Computed values

We ran r2SCAN+rVV10 on the reaction MoCl5 → MoCl4* + Cl* at a full inhibitor layer of aniline (bound by aniline → C6H6N* + ½ H2; 3.5 per nm²), less one molecule per cell, on W(110), with half a layer of O in threefold hollows (2×1) (1.70 nm² cell) (remark: an unconfirmed saddle) and found that its dTS(Mo–Cl), reacting atoms is 3.21 angstrom, its dTS(Cl–W), reacting atoms is 2.54 angstrom and its dTS(Mo–O), reacting atoms is 2.60 angstrom. We ran r2SCAN+rVV10 on the reaction MoCl5 → MoCl4* + Cl* at a full inhibitor layer of 2,2,6,6-tetramethyl-3,5-heptanedione (enol) (bound by Hthd → C11H19O2* + ½ H2; 1.7 per nm²), less one molecule per cell, on TiN(100) (clean surface) (1.78 nm² of surface per supercell) (remark: its electronic state is in doubt) and found that its dTS(Mo–Cl), reacting atoms is 3.46 angstrom, its dTS(Mo–Ti), reacting atoms is 2.79 angstrom and its dTS(Cl–Ti), reacting atoms is 2.90 angstrom.